DFT results

crystal  system  theory  remark  result
gas-phase dissociative ionization e⁻ + IrCp(CO)(NH3) → IrCp(NH3)⁺ + CO + 2 e⁻  -  B2GP-PLYP-D3(BJ)//ωB97X-D3(BJ)  not checked against measurements  reaction threshold energy from thermochemistry at 0 K 8.77 eV
an adlayer of NH3 on Hf/N-terminated HfN(100)  1.03 nm² cell  rev-vdW-DF2  not checked against measurements; the program warned about an electronic state  ΔE$_{ads}$ per adsorbate (mean, 1.0 nm^-2, negative = exothermic) -1.07 eV; ΔE$_{ads}$ per adsorbate (mean, 1.9 nm^-2, negative = exothermic) -1.08 eV; ΔE$_{ads}$ per adsorbate (mean, 2.9 nm^-2, negative = exothermic) -1.06 eV; ΔE$_{ads}$ per adsorbate (mean, 3.9 nm^-2, negative = exothermic) -1.06 eV; ΔE$_{ads}$ per adsorbate (mean, 4.9 nm^-2, negative = exothermic) -1.05 eV; ΔE$_{ads}$ per adsorbate (mean, 5.8 nm^-2, negative = exothermic) -1.02 eV